crystal, space group, method, result
CaIr2As2, P3221, r2SCAN, effective mass of electrons in the (001) plane 0.98 m_0; electron effective mass along [001] 0.53 m_0
MnInAlSe4, I-4, r²SCAN+rVV10, effective mass of electrons in the (001) plane 0.30 m_0; electron effective mass along [001] 0.43 m_0
tetragonal double perovskite Sr2ZnWO6, -, r2SCAN, effective mass of electrons in the (001) plane 2.6 m_0; electron effective mass along [001] 1.4 m_0
Ga3Cm(BO3)4, R32, r2SCAN, effective mass of electrons in the (001) plane 13 m_0; electron effective mass along [001] 16 m_0
PtTe2S6, C2/m, r²SCAN+rVV10, electron effective mass along b 0.36 m_0; effective electron mass at 3° to the a* axis 0.85 m_0; electron effective mass at 3° from the c axis 1.4 m_0
Cs3AgSi4, Pmmn, r2SCAN, electron effective mass along [001] 0.45 m_0; electron effective mass along b 0.83 m_0; electron effective mass m_e* along the a direction 0.84 m_0
KCu2VBr8, P-1, r²SCAN+rVV10, electron effective mass m_e* along the a direction 0.93 m_0; electron effective mass at 11° from the c axis 46 m_0
ZnNiF6, R-3, r²SCAN+U, effective mass of electrons in the (001) plane 5.5 m_0; electron effective mass along [001] 2.7 m_0
RbPuS4, P4/nbm, r2SCAN, effective mass of electrons in the (001) plane 2.9 m_0
KLiPaS3, Cmcm, r2SCAN, electron effective mass m_e* along the a direction 4.8 m_0; electron effective mass along [001] 7.6 m_0; electron effective mass along b 22 m_0
MnWO3Cl2, Cmcm, r²SCAN+U, electron effective mass m_e* along the a direction 0.70 m_0; electron effective mass along b 3.6 m_0; electron effective mass along [001] 4.9 m_0
KTlPb2Cl6, R3, r²SCAN+rVV10, effective mass of electrons in the (001) plane 1.7 m_0; electron effective mass along [001] 2.7 m_0
RbLiZnPo2, I-4m2, r²SCAN+rVV10, effective mass of electrons in the (001) plane 0.13 m_0; electron effective mass along [001] 0.11 m_0
C16H6S6, C2/c, r²SCAN+rVV10, electron effective mass along b 4.7 m_0; effective electron mass at 9° to the a* axis 6.5 m_0; electron effective mass at 9° from the c axis 37 m_0
K2Ag2PbF6, C2/m, r2SCAN, electron m* at 4° relative to the a axis 0.87 m_0; electron effective mass along b 1.1 m_0; electron effective mass at 4° from the normal to the ab plane 1.2 m_0
12H-Na2Ba6Ru2V2O17, -, r2SCAN, effective mass of electrons in the (001) plane 4.0 m_0